SOGGA gives VNbMoP3 in R3 an electronic DOS in a window of about ±0.2 eV centered on the Fermi energy of 0.479 states/eV per atom.

HSE gives LaAuMgSb2 in P3m1 a mean atomic volume of 29.9 Å³/atom.

GGA-PBEsol gives Cd3In3P3Se2S in Cm (at 1 GPa) (remark: without LO-TO splitting) a highest optical phonon frequency at Γ of 346 1/cm.

GGA-PBEsol gives InGaTe2 in P4/mmm (at 1.5 GPa) a basal-plane resistivity due to electron-phonon scattering at 300 K of 21.41 uOhm cm, a phonon-induced electrical resistivity in the c direction at 300 K of 19.30 uOhm cm, a λ of 0.715 and an electronic mean free path ℓ at 300 K of 7.308 nm.

GGA-PBEsol predicts that GaAl3BP5 in R3m (remark: without LO-TO splitting) has a highest optical phonon frequency at Γ of 718 1/cm.

MACE-MPA-0 (machine-learned potential) gives ScMoN3 in Ama2 (+1.5% biaxial strain in the (100) plane) a lowest optical phonon frequency at Γ (imaginary shown as negative) of 86.44 1/cm.

r²SCAN gives Li2HgGeTe4 in I-42m (remark: without LO-TO splitting) a highest optical phonon frequency at Γ of 336 1/cm.

r²SCAN gives Zr2N in I41/amd (+1.5% biaxial strain in the (001) plane) an a of 4.590 Å, a lattice parameter c of 9.524 Å, a density of 6.502 g cm⁻³, a mean nearest-neighbor separation of 2.223 Å, a minimum distance from N to its nearest neighbors of 2.223 Å and a longest N bond length in the first coordination shell of 2.301 Å.

Experimentally, unstrained BeO (P63mc) has a band gap of 10.6 eV. r²SCAN predicts that wurtzite BeO (-1.5% biaxial strain in the (11-20) plane) has a calculated bandgap of 8.73 eV.

DFT-LDA predicts that HgScAu2Si2 in Amm2 has a calculated bandgap of 0.00 eV.

PET-OMAD-S (machine-learned potential) gives PdCuSb2 in P-3m1 a mean atomic volume of 19.5 Å³/atom.

r²SCAN gives Cd3ZnSTe3 in R3m (-1.5% biaxial strain in the (11-20) plane) a mean atomic volume of 30.4 Å³/atom.

r²SCAN predicts that MoAs2 in C2/m (+2.25% shear strain between [001] and [010]) has a mean nearest-neighbor separation of 2.540 Å, a minimum distance from Mo to its nearest neighbors of 2.566 Å and a longest Mo bond length in the first coordination shell of 3.326 Å.

DFT-LDA gives KNaCd2BiAs in Imm2 (remark: doubtful: it includes the strain energy of another functional's geometry) an E_f of -0.31 eV atom⁻¹.

sX-LDA gives Au3In in Pm-3m an electronic DOS in a window of about ±0.2 eV centered on the Fermi energy of 0.251 states/eV per atom and an average vF of 15.08 10⁵ m/s.

DFT-LDA predicts that Ba3SrNb2O9 in P-3m1 has a calculated lowest direct band-gap energy E_dir of 2.982 eV.

r2SCAN+D3(BJ) gives ZrSSe in P-3m1 (on the lattice of PtSSe) (remark: without LO-TO splitting) a highest optical phonon frequency at Γ of 376 1/cm.

HSE predicts that Ir4Ga3Ge in P4/mmm has an electronic DOS in a window of about ±0.2 eV centered on the Fermi energy of 0.247 states/eV per atom.

MACE-MPA-0 (machine-learned potential) gives MgCd2ZnO4 in R3m an incompressibility of 100 GPa.

r²SCAN predicts that K4ZnSb2 in R-3m (+2% biaxial strain in the (10-10) plane, other dimensions held) (remark: doubtful) has a mean clamped-ion dielectric constant of 4.674 and a n∞ (orientational average) of 2.162.

GGA-PBEsol predicts that Ru3CuAl2 in P3m1 has an incompressibility of 194 GPa.

HSEsol predicts that Nd2AuZnSi2 in P-6m2 has a mean atomic volume of 22.2 Å³/atom.

HSE gives Cu2CdGeSeTe3 in Cm a calculated bandgap of 0.72 eV.

PET-OMat-S (machine-learned potential) gives VTiSi in P4/nmm (remark: without LO-TO splitting) a highest optical phonon frequency at Γ of 407 1/cm.